Compound	System	Method	Remark	Result
amorphous SiO2 with a surface OH density of 4.1 nm⁻²	etch step (*O)2SiF2 + HBr(g) → (*O)SiBrF2 + *OH (HBr breaking the Si-O back bond; once the site has reacted with 1 HF), site: Si, initial bonds: F 1.57 Å, F 1.58 Å, O 1.60 Å, O 1.61 Å, bond broken: 1.61 Å, cell area: 1.45 nm²	r2SCAN+rVV10	one patch of a glass that a learned potential made; one site of one small amorphous model; the surface is metastable, as it has a lower form	outward dipole moment of the cell with the products adsorbed, relative to the unreacted surface -0.05 e Å
amorphous InGaZnO4 of low density (4.75 g/cm³)	In atom (with a share of the trapped electrons; neighbours O at 2.13, 2.14, 2.18 and 2.19 Å; nearest metal Ga at 2.66 Å; 2.27 Å from the defect) at an O vacancy holding one H (charge -1; as H on metal; the missing O was bonded to 1 In and 2 Ga; nearest metals Ga at 1.6 Å, Ga at 1.8 Å, In at 2.3 Å, Zn at 3.2 Å and Zn at 3.2 Å)	DFT (r2SCAN)	a learned potential made the glass; metals trap two of the electrons, and in HSE06 such forms are almost never as stable as charge +1	n_s(defect) − n_s(no defect) within the same atom's sphere 0.07